{"compound": "t-Te", "method": "DFT (PBE)", "calculated bandgap [eV]": 0.18, "experiment": "band gap 0.33 eV (298 K)"}
{"compound": "Al2NAs", "space_group": "P3m1", "method": "MACE-MPA-0 (machine-learned potential)", "mean atomic volume [Å³ per atom]": 16.0}